Computed values

isolated Si⁰–Pt⁰ atom pair, lowest electronic state found | scalar-relativistic r²SCAN | energy of the HOMO with the atoms 1.2 Å apart: -4.27 eV | energy of the HOMO with the atoms 1.3 Å apart: -4.69 eV | energy of the HOMO with the atoms 1.4 Å apart: -4.98 eV | energy of the HOMO with the atoms 1.5 Å apart: -5.18 eV | energy of the HOMO with the atoms 1.6 Å apart: -5.34 eV | energy of the HOMO with the atoms 1.8 Å apart: -5.51 eV
neutral Ar atom interacting with a second neutral Ar atom in vacuum, lowest electronic state found | scalar-relativistic r²SCAN | energy of the HOMO with the atoms 0.45 Å apart: -1.78 eV | energy of the HOMO with the atoms 0.5 Å apart: -2.35 eV | energy of the HOMO with the atoms 0.6 Å apart: -3.63 eV | energy of the HOMO with the atoms 0.7 Å apart: -3.85 eV | energy of the HOMO with the atoms 0.8 Å apart: -3.41 eV | energy of the HOMO with the atoms 0.9 Å apart: -2.63 eV
an isolated pair of neutral He and Ag atoms, lowest electronic state found | scalar-relativistic r²SCAN | energy of the HOMO with the atoms 0.7 Å apart: -3.60 eV | energy of the HOMO with the atoms 0.8 Å apart: -3.68 eV | energy of the HOMO with the atoms 0.9 Å apart: -3.75 eV | energy of the HOMO with the atoms 1 Å apart: -3.82 eV | energy of the HOMO with the atoms 1.1 Å apart: -3.88 eV | energy of the HOMO with the atoms 1.2 Å apart: -3.93 eV
an isolated pair of neutral P and Pb atoms, lowest electronic state found | scalar-relativistic r²SCAN | energy of the HOMO with the atoms 2.2 Å apart: -5.65 eV
an isolated pair of neutral Cs and Lu atoms, lowest electronic state found | scalar-relativistic r²SCAN | energy of the HOMO with the atoms 0.4 Å apart: -4.74 eV | energy of the HOMO with the atoms 0.45 Å apart: -4.41 eV | energy of the HOMO with the atoms 0.5 Å apart: -2.00 eV | energy of the HOMO with the atoms 0.6 Å apart: -2.03 eV | energy of the HOMO with the atoms 0.7 Å apart: -3.82 eV | energy of the HOMO with the atoms 0.8 Å apart: -3.68 eV
isolated H⁰–F⁰ atom pair, lowest electronic state found | scalar-relativistic r²SCAN | energy of the HOMO with the atoms 0.05 Å apart: -13.91 eV | energy of the HOMO with the atoms 0.07 Å apart: -13.75 eV | energy of the HOMO with the atoms 0.1 Å apart: -13.40 eV | energy of the HOMO with the atoms 0.125 Å apart: -13.09 eV | energy of the HOMO with the atoms 0.15 Å apart: -12.81 eV | energy of the HOMO with the atoms 0.2 Å apart: -12.39 eV
isolated C⁰–Sr⁰ atom pair, lowest electronic state found | scalar-relativistic r²SCAN | energy of the HOMO with the atoms 0.125 Å apart: -4.11 eV | energy of the HOMO with the atoms 0.15 Å apart: -4.09 eV | energy of the HOMO with the atoms 0.2 Å apart: -4.07 eV | energy of the HOMO with the atoms 0.25 Å apart: -4.00 eV | energy of the HOMO with the atoms 0.3 Å apart: -3.79 eV | energy of the HOMO with the atoms 0.35 Å apart: -3.84 eV
isolated Si⁰–W⁰ atom pair, lowest electronic state found | scalar-relativistic r²SCAN | energy of the HOMO with the atoms 0.25 Å apart: -5.56 eV | energy of the HOMO with the atoms 0.3 Å apart: -5.86 eV | energy of the HOMO with the atoms 0.35 Å apart: -6.13 eV | energy of the HOMO with the atoms 0.4 Å apart: -5.50 eV | energy of the HOMO with the atoms 0.45 Å apart: -4.68 eV | energy of the HOMO with the atoms 0.5 Å apart: -5.47 eV
isolated Kr⁰–Nb⁰ atom pair, lowest electronic state found | scalar-relativistic r²SCAN | energy of the HOMO with the atoms 0.3 Å apart: -4.26 eV | energy of the HOMO with the atoms 0.35 Å apart: -4.03 eV | energy of the HOMO with the atoms 0.4 Å apart: -4.38 eV | energy of the HOMO with the atoms 0.45 Å apart: -5.54 eV | energy of the HOMO with the atoms 0.5 Å apart: -4.96 eV | energy of the HOMO with the atoms 0.6 Å apart: -4.10 eV
an isolated pair of neutral Ru and Xe atoms, lowest electronic state found | scalar-relativistic r²SCAN | energy of the HOMO with the atoms 0.35 Å apart: -4.89 eV | energy of the HOMO with the atoms 0.4 Å apart: -3.24 eV | energy of the HOMO with the atoms 0.45 Å apart: -4.74 eV | energy of the HOMO with the atoms 0.5 Å apart: -5.72 eV | energy of the HOMO with the atoms 0.6 Å apart: -4.65 eV | energy of the HOMO with the atoms 0.7 Å apart: -3.65 eV
isolated O⁰–F⁰ atom pair, lowest electronic state found | scalar-relativistic r²SCAN | energy of the HOMO with the atoms 0.07 Å apart: -7.65 eV | energy of the HOMO with the atoms 0.1 Å apart: -7.31 eV | energy of the HOMO with the atoms 0.125 Å apart: -7.21 eV | energy of the HOMO with the atoms 0.15 Å apart: -7.17 eV | energy of the HOMO with the atoms 0.2 Å apart: -7.03 eV | energy of the HOMO with the atoms 0.25 Å apart: -5.83 eV
an isolated pair of neutral F and Ta atoms, lowest electronic state found | scalar-relativistic r²SCAN | energy of the HOMO with the atoms 0.5 Å apart: -5.33 eV | energy of the HOMO with the atoms 0.6 Å apart: -3.65 eV | energy of the HOMO with the atoms 0.7 Å apart: -2.32 eV | energy of the HOMO with the atoms 0.8 Å apart: -3.39 eV | energy of the HOMO with the atoms 0.9 Å apart: -3.87 eV | energy of the HOMO with the atoms 1 Å apart: -4.16 eV
isolated B⁰–Cs⁰ atom pair, lowest electronic state found | scalar-relativistic r²SCAN | energy of the HOMO with the atoms 2 Å apart: -3.41 eV | energy of the HOMO with the atoms 2.2 Å apart: -3.12 eV | energy of the HOMO with the atoms 2.4 Å apart: -2.88 eV
isolated C⁰–Cr⁰ atom pair, lowest electronic state found | scalar-relativistic r²SCAN | energy of the HOMO with the atoms 0.35 Å apart: -2.73 eV | energy of the HOMO with the atoms 0.4 Å apart: -1.67 eV | energy of the HOMO with the atoms 0.45 Å apart: -1.03 eV | energy of the HOMO with the atoms 0.5 Å apart: -2.82 eV | energy of the HOMO with the atoms 0.6 Å apart: -2.91 eV | energy of the HOMO with the atoms 0.7 Å apart: -3.18 eV
an isolated pair of neutral Ga and Kr atoms, lowest electronic state found | scalar-relativistic r²SCAN | energy of the HOMO with the atoms 2 Å apart: -2.65 eV | energy of the HOMO with the atoms 2.2 Å apart: -2.73 eV | energy of the HOMO with the atoms 2.4 Å apart: -2.82 eV | energy of the HOMO with the atoms 2.6 Å apart: -2.90 eV | energy of the HOMO with the atoms 2.8 Å apart: -2.97 eV | energy of the HOMO with the atoms 3 Å apart: -3.03 eV
isolated N⁰–Pb⁰ atom pair, lowest electronic state found | scalar-relativistic r²SCAN | energy of the HOMO with the atoms 0.5 Å apart: -3.22 eV | energy of the HOMO with the atoms 0.6 Å apart: -2.96 eV | energy of the HOMO with the atoms 0.7 Å apart: -2.52 eV | energy of the HOMO with the atoms 0.8 Å apart: -1.37 eV | energy of the HOMO with the atoms 0.9 Å apart: -1.61 eV | energy of the HOMO with the atoms 1 Å apart: -2.16 eV
isolated Rb⁰–Ir⁰ atom pair, lowest electronic state found | scalar-relativistic r²SCAN | energy of the HOMO with the atoms 0.8 Å apart: -3.95 eV | energy of the HOMO with the atoms 0.9 Å apart: -5.27 eV | energy of the HOMO with the atoms 1 Å apart: -6.32 eV | energy of the HOMO with the atoms 1.1 Å apart: -5.96 eV | energy of the HOMO with the atoms 1.2 Å apart: -5.70 eV | energy of the HOMO with the atoms 1.3 Å apart: -5.50 eV
an isolated pair of neutral Ca and Zn atoms, lowest electronic state found | scalar-relativistic r²SCAN | energy of the HOMO with the atoms 3 Å apart: -3.52 eV | energy of the HOMO with the atoms 3.25 Å apart: -3.61 eV
isolated Te⁰–Bi⁰ atom pair, lowest electronic state found | scalar-relativistic r²SCAN | energy of the HOMO with the atoms 0.9 Å apart: -2.49 eV | energy of the HOMO with the atoms 1 Å apart: -2.06 eV | energy of the HOMO with the atoms 1.1 Å apart: -2.20 eV | energy of the HOMO with the atoms 1.2 Å apart: -2.41 eV | energy of the HOMO with the atoms 1.3 Å apart: -2.62 eV | energy of the HOMO with the atoms 1.4 Å apart: -2.81 eV
isolated Li⁰–Os⁰ atom pair, lowest electronic state found | scalar-relativistic r²SCAN | energy of the HOMO with the atoms 0.4 Å apart: -6.36 eV | energy of the HOMO with the atoms 0.45 Å apart: -5.90 eV | energy of the HOMO with the atoms 0.5 Å apart: -5.54 eV | energy of the HOMO with the atoms 0.6 Å apart: -5.07 eV | energy of the HOMO with the atoms 0.7 Å apart: -4.81 eV | energy of the HOMO with the atoms 0.8 Å apart: -4.68 eV
isolated Rh⁰–Hf⁰ atom pair, lowest electronic state found | scalar-relativistic r²SCAN | energy of the HOMO with the atoms 1.4 Å apart: -3.40 eV | energy of the HOMO with the atoms 1.5 Å apart: -3.41 eV | energy of the HOMO with the atoms 1.6 Å apart: -3.43 eV | energy of the HOMO with the atoms 1.8 Å apart: -3.48 eV | energy of the HOMO with the atoms 2 Å apart: -3.58 eV
isolated Co⁰–Hg⁰ atom pair, lowest electronic state found | scalar-relativistic r²SCAN | energy of the HOMO with the atoms 0.35 Å apart: -1.80 eV | energy of the HOMO with the atoms 0.4 Å apart: -2.34 eV | energy of the HOMO with the atoms 0.45 Å apart: -3.00 eV | energy of the HOMO with the atoms 0.5 Å apart: -4.57 eV | energy of the HOMO with the atoms 0.6 Å apart: -5.54 eV | energy of the HOMO with the atoms 0.7 Å apart: -5.12 eV
an isolated pair of neutral Ni and Os atoms, lowest electronic state found | scalar-relativistic r²SCAN | energy of the HOMO with the atoms 1.4 Å apart: -4.04 eV | energy of the HOMO with the atoms 1.5 Å apart: -4.52 eV | energy of the HOMO with the atoms 1.6 Å apart: -4.33 eV | energy of the HOMO with the atoms 1.8 Å apart: -3.80 eV | energy of the HOMO with the atoms 2 Å apart: -3.62 eV
isolated H⁰–Lu⁰ atom pair, lowest electronic state found | scalar-relativistic r²SCAN | energy of the HOMO with the atoms 0.7 Å apart: -4.25 eV | energy of the HOMO with the atoms 0.8 Å apart: -4.26 eV | energy of the HOMO with the atoms 0.9 Å apart: -4.11 eV | energy of the HOMO with the atoms 1 Å apart: -4.00 eV | energy of the HOMO with the atoms 1.1 Å apart: -3.93 eV | energy of the HOMO with the atoms 1.2 Å apart: -3.91 eV